Simulation summary

4H-carborundum, molybdenum dopant on a carbon site, 4H, C(h) site, q = +2, Mo off-site in an interstitial-vacancy-like geometry, no phonon-carrier scattering, isotropic average | r2SCAN + T-matrix and Boltzmann transport (remark: this method missed its lab check on dopants that give free carriers; the defect's scattering is probably a little low; rough, as it's largely extrapolated to long waves) | phonon thermal conductivity at 300 K and a defect density of 1 × 10²¹ cm⁻³ 42.0 W/(m K)